Calculated properties

formula, symmetry, case, functional, remark, result
ordered Hf0.5Zr0.5O2, "Pc, no. 7", "lanthanum atom occupying a hafnium lattice site neighboring a nitrogen atom occupying an oxygen lattice site (LaHf–NO), polar orthorhombic phase, Hf and Zr in alternate (001) planes, charge +1, spin 1/2, on the O site with 2 Hf and 2 Zr at a mean 2.19 Å, about C1 symmetry, nucleus: O with 1 N at 1.36 Å, 1 Hf at 2.27 Å and 2 Zr at 2.35 to 2.38 Å, 1.36 Å from the atom with the most spin", DD-PBE0 on HSE06 geometries, this charge is never the stable one, isotropic ¹⁷O hyperfine coupling a -21.9 MHz; axial ¹⁷O hyperfine coupling b (A∥ = a + 2b) -39.5 MHz; quadrupole coupling eQVzz/h of ¹⁷O -10.9 MHz; net spin on the atom (in its Voronoi cell) 0.223 electrons
Ti substituting for Co at the coincidence interface of Si-terminated CoSi2(111) with Si-terminated 3C-SiC(111), -, "one solute atom per 1.10 nm², matched at 9:13 surface cells, rotated by 13.9°, SiC strained by 1.5% and 1.5%", RPBE, "the same calculation in r2SCAN missed its lab check; an idealized interface, with no sites tried inside the SiC; may depend strongly on the coverage; includes a transfer of charge that parted faces wouldn't have", Rice-Wang change in the work of separation per solute atom (negative if embrittling) (solute on the SiC fracture surface) 0.68 eV
gallium(III) nitride, -, "manganese atom occupying a gallium lattice site neighboring a scandium atom occupying a gallium lattice site (MnGa–ScGa), charge 0, spin 2, about Cs symmetry, nucleus: Sc with 4 N at 2.05 to 2.09 Å, part of the defect, 3.17 Å from the atom with the most spin", HSE06 hybrid DFT, -, net spin on the atom (in its Voronoi cell) 0.006 electrons; net s spin on the atom (in its PAW sphere) 0.001 electrons; net p spin on the atom (in its PAW sphere) -0.001 electrons; net d spin on the atom (in its PAW sphere) 0.007 electrons
"(Ca, Zr) co-substituted perovskite SrTiO3 (6 Ca on Sr sites and 6 Zr on Ti sites per 8 formula units)", -, "P1, one SQS, σij = 0, pseudocubic frame with a ≤ b ≤ c", r2SCAN+rVV10, not checked against measurements; the perovskite cell's tilts and polarity may come from its cation order; omits the quantum motion that keeps real SrTiO3 non-polar; includes local shifts around the defects, mean polar displacement of Ti along a 0.045 Å; mean polar displacement of Ti along b 0.035 Å; mean polar displacement of Ti along c 0.135 Å